| Formula | Symmetry | Case | Method | Result |
|---|---|---|---|---|
| AlF$_5$Sn(001) surface | P2$_1$/c | - | r²SCAN | ionization potential 6.9 eV |
| Fe$_4$Si$_2$TiV | R-3m | non-spin-polarized | r²SCAN | bulk elastic modulus 261 GPa |
| Bi$_3$NZr | P2/m | wavelength: 633, thickness: 10 | r2SCAN, from the optical spectrum | free-carrier plasma energy 2.84 eV |
| Sc18O4N13H | P4/mmm | - | r²SCAN | cell volume per atom 11 Å³/atom |
| FOSb | P4$_1$ | - | r²SCAN | calculated density 4.90 g/cm³; cohesive energy of the solid 3.91 eV per atom |
| CuSe$_4$Tl | P2$_1$2$_1$2$_1$ | - | r2SCAN+rVV10 | cell volume per atom 25 Å³/atom |
| ScTi2Ru3 | Cmmm | (100) surface | r²SCAN | WF 4.3 eV |
| VMo2C2 | R-3m | - | r2SCAN, intrinsic part, bands filled at 300 K | collinear spin Hall conductivity from r2SCAN with spins parallel to the spin current 59 ħ/e S/cm; spin Hall conductivity σ$_{SH}$ from the r2SCAN meta-GGA -294 ħ/e S/cm |
| B$_2$O$_3$ | Cc | - | HSE | net spin moment 0.0 μB per atom |
| As$_4$K$_6$Mg$_3$S$_{13}$ | R3c | temperature: 300 | Boltzmann equation in PET-MAD, on a structure that the potential relaxed and DFT didn't | mean lattice thermal conductivity κ$_L$ at 300 K (BTE, machine learning potential) 0.33 W/m·K; lattice thermal conductivity along the most conductive direction at 300 K from the Boltzmann transport equation with a machine-learned potential 0.36 W/m·K; lowest principal lattice thermal conductivity (LTC) at 300 K from a phonon BTE calculation with a machine learning potential (MLP) 0.32 W/m·K; ratio of maximum to minimum directional lattice thermal conductivity at 300 K from the Boltzmann transport equation with a machine learning interatomic potential 1.13; MLIP-BTE average κ$_{lat}$ at 300 K with no isotope scattering 0.34 W/m·K; average fractional linewidth Γ/ω at T = 300 K from the phonon BTE with an ML potential 7.27 % |
| NbO$_3$Rb | P4mm | - | r²SCAN | computed Kane energy at the minimum direct band gap 4.40 eV |
| PbSr$_2$ | Cmce | - | r²SCAN | enthalpy of formation -0.7 eV per atom |
| Mg$_2$O$_4$Pd | Cmmm | - | r²SCAN | computed electronic band gap 2.0 eV |
| C$_2$Si | P4$_2$/mmc | - | r2SCAN with the coupling to phonons | γ (r2SCAN) 0.86 mJ/(mol K²) |
| MgB2O4 | R-3 | - | HSE | computed electronic band gap 8.0 eV |
| NaTe$_3$W$_3$ | C2/m | - | r2SCAN+rVV10 | net spin moment 0.0 μB per atom |